Compound	Symmetry	Functional	Remark	Highest-frequency Γ mode without LO–TO splitting [cm-1]
rhombohedral AgBiIn₄S₈ (silver bismuth indium sulfide)	R3m, #160	r²SCAN	without LO-TO splitting	342
orthorhombic Na₄CoAuO₅ (sodium cobalt gold oxide)	Cmcm, #63	r²SCAN+U	has imaginary modes; without LO-TO splitting	727
monoclinic Rb₂Na₂IrO₄ (rubidium sodium iridium oxide)	P2₁/c, #14	r²SCAN	without LO-TO splitting	714
Ca2AgSbS4	Fmm2	r²SCAN	has imaginary modes; without LO-TO splitting	287
monoclinic SrFeOS	P2₁/m, #11	r²SCAN	without LO-TO splitting	431
Ag3InGa2Se6	I-4	r²SCAN+rVV10	without LO-TO splitting	255
tetragonal LuAlO₃ (lutetium aluminum oxide)	I4/mcm, #140	r²SCAN	has imaginary modes; without LO-TO splitting	819
cubic Bi₂Co₂O₇ (bismuth cobalt oxide)	Fd3̄m, #227	r²SCAN+U	has imaginary modes; without LO-TO splitting	634
Ruddlesden-Popper Sr₂SnO₄	I4/mmm, #139	r²SCAN	without LO-TO splitting	712
orthorhombic Mg₂MnSe₃ (magnesium manganese selenide)	Imm2, #44	r²SCAN+rVV10	without LO-TO splitting	294
ZnMnF5	C2/c	r²SCAN+U	without LO-TO splitting	642
triclinic C₁₂H₈MnN₁₀	P1̄, #2	r²SCAN+rVV10	without LO-TO splitting	3200
monoclinic TiV₃O₉ (titanium vanadium oxide)	Cc, #9	r²SCAN+U	without LO-TO splitting	1009
Ba3ZrF10	Cmcm	r²SCAN	without LO-TO splitting	541
triclinic NaClO₄·2H₂O	P1̄, #2	r²SCAN+rVV10	without LO-TO splitting	3753
Ni3Sb4O6F6	I-43m	r²SCAN+U	has imaginary modes; without LO-TO splitting	721